First-principles data

crystal	space group	system	functional	remark	specific surface energy [J/m²]
Ba<sub>2</sub>In<sub>2</sub>Bi<sub>2</sub>P	C2/m	(010) surface, slab thickness = 10.8 Å	vdW-DF3-opt2	doubtful: it includes the strain energy of another functional's geometry	0.7